Compound  Space group  System  Method  Remark  Result  experiment
amorphous InGaZnO4 cooled from the melt at 3 K/ps  -  O atom (bonded to 2 In and 1 Zn; 1.92 Å from the defect) at interstitial H (charge +1; as a hydroxyl; nearest metals Zn at 2.3 Å, In at 2.7 Å, In at 2.7 Å, In at 2.8 Å and Zn at 3.0 Å)  r²SCAN  not checked against measurements; a learned potential made the glass; without the cell's charged background, about 0.2 eV higher per unit of positive charge; with the core hole its sign may differ  initial-state O 1s binding-energy shift (relative to its element's mean in the defect-free film) -0.51 eV; initial-state O 1s binding-energy shift (relative to the same atom without the defect) 0.05 eV  -
monolayer puckered GeSe (free-standing) containing In_Ge  -  -  r²SCAN+rVV10  a lower bound, as the guest's own compounds aren't counted; not checked against measurements  formation energy when neutral (Ge-rich, with In from solid In) -0.12 eV; formation energy when neutral (Se-rich, with In from solid In) -0.29 eV  -
W at the bcc Mo Σ9 (221)[1-10] symmetric tilt GB  -  replacing the least crowded molybdenum atom, one solute atom for every 0.89 nm²  r²SCAN  this method missed its lab check  segregation energy from a substitutional site in bulk Mo (negative if bound) 0.14 eV  -
gaseous AsOCl2  -  name: dichlorooxoarsenic  ωB97X-D3(BJ)  -  As-O distance 1.629 Å; As-Cl distance (center to ligand) 2.150 Å; Cl-As-Cl angle 101 degrees; Cl-As-O angle 111 degrees  -
gas-phase dissociative ionization e⁻ + TiCp(OMe) → TiCp + OCH3⁺ (rearranged) + 2 e⁻  -  -  r²SCAN-D4//ωB97X-D3(BJ)  not checked against measurements; a ground state's spin is unsure  thermochemical threshold energy at 0 K 12.36 eV  -
reaction GeH3(NH2)(g) + e⁻ → GeH3(g) + NH2⁻(g)  -  -  r²SCAN-D4//ωB97X-D3(BJ)  not checked against measurements  thermochemical threshold energy at 0 K 2.78 eV  -
the aqueous oxidation of the Ge-H bond of Ge(GeH3)F2-H (a cluster model of germanium) by H2O2  -  3 further explicit waters, etchant at 1 mol/L, multistep oxidation  ωB97M-V/C-PCM//B3LYP-D4  this method missed its lab check; in ωB97M-V/SMD it lies below a neighboring minimum, so is no barrier from that side  Gibbs energy of the first transition state relative to the separated reactants (Ge-O forms and 2 H transfers, 25 °C) 53.3 kJ/mol  -
the gas-phase insertion MoOCl3 + SiH2 → MoO(SiH2Cl)Cl2  -  -  CCSD(T)//ωB97X-D3(BJ)  the same calculation in ωB97M-V missed its lab check on activation energies; its basis overbinds saddles with such heavy atoms, so the barrier is probably too low  transition-state enthalpy at 298 K (relative to the separated reactants, doublet path, step 2 of 2) -217.5 kJ/mol  -
bare Ru(0001) slab  -  surface Ru atom (bonded to 9 Ru, and to Cl and Mo of the adsorbate; 0.1 Å above the adsorbate-free surface's top heavy atom) beside the adsorbed product of the step MoO2Cl2 → MoOCl2* + O*, adsorbate coverage of 0.99 per nm²  r²SCAN ΔSCF on r²SCAN+rVV10 geometries  its lab check passed, but had no case like this; the product may have lower forms  core-level Ru 3d5/2 binding energy (from the Fermi level, calibrated to one measured line) 279.82 eV; core-level Ru 3d5/2 binding-energy shift (relative to the substrate's own line) -0.18 eV; initial-state part of the Ru 3d5/2 shift (relative to the substrate's own line) -0.16 eV; final-state (screening) part of the Ru 3d5/2 shift (relative to the substrate's own line) -0.02 eV  -
α-cristobalite SiO2(101) surface with 4.9 single silanol groups per nm²  -  surface O atom (bonded to H, and to Ge of the adsorbate; accepting an H bond from O, donating an H bond to O; 0.6 Å above the adsorbate-free surface's top heavy atom) beside reacted GeH2 (turned into GeH3O (with OH from the slab, on Si)), adsorbate coverage of 0.61 per nm²  r²SCAN ΔSCF on r²SCAN+rVV10 geometries  its lab check passed, but had no case like this; other products may be lower  core-level O 1s binding energy (from the vacuum level of the adsorbate-free surface, calibrated to one measured line) 537.57 eV; core-level O 1s binding-energy shift (relative to the substrate's own line) -0.40 eV; initial-state part of the O 1s shift (relative to the substrate's own line) -0.19 eV; final-state (screening) part of the O 1s shift (relative to the substrate's own line) -0.21 eV  -
fcc iridium  Fm-3m, No. 225  -  r²SCAN + Boltzmann transport  -  phonon-limited resistivity at 295 K 4.66 μΩ cm; phonon-limited resistivity at 373 K 5.99 μΩ cm; phonon-limited resistivity at 673 K 11.0 μΩ cm  -
m-hafnium oxide  -  axes labelled in order of increasing length, a to c  PBEsol (partly with r²SCAN force constants) + Boltzmann transport (3- and 4-phonon and isotope scattering)  not checked against measurements; the host's anharmonic force constants fit less well than usual  lattice thermal conductivity at 300 K (along a) 13.1 W/(m K); lattice thermal conductivity at 300 K (along b) 15.1 W/(m K); lattice thermal conductivity at 300 K (perpendicular to a and b) 11.3 W/(m K)  thermal conductivity 1.14 W/(m K) (monoclinic)